Simulation summary

MACE-MPA-0 (machine-learned potential) gives NaGaCl3Br in Cm (Cm order with 50% unlike pairs) (remark: doubtful: a label or description may not fit the structure that was computed) an energy relative to the P1 order of -0.007 meV/atom.

PBEsol+D3 gives SrAg2GeS3Se in P21 (remark: doubtful: it includes the strain energy of another functional's geometry) an energy relative to the P1 order of 1.335 meV/atom.